- zinc-blende GaAs [F-43m], F on As's site, charge +2, C2v symmetry: PBEsol at r2SCAN's lattice mean distance from F to 2 Ga neighbours (for the defect's F, 64-site cell, one k-point) 2.058 Å